DFT results

ScAlN2 (space group R-3m, #166), R-3m order with 38% unlike pairs | rev-vdW-DF2 (remark: doubtful: it includes the strain energy of another functional's geometry) | energy relative to the R-3m ordering with 25% unlike pairs -1.395 meV/atom